First-principles data

Al6Co5 (Immm, No. 71) / r2SCAN meta-GGA / volume: 12.1 Å³/atom
Li2RbBrCl2 (Immm, No. 71), +0.8% [010] uniaxial strain / r²SCAN+rVV10 / volume: 24.0 Å³/atom